Simulation summary

Crystal  Space group  Method  Atomic volume [Å3/atom]
H2InFeS4  Pm  LDA  15.9
ordered In0.5Ga0.5P  Pmmn  PET-OMat-S (machine-learned potential)  22.8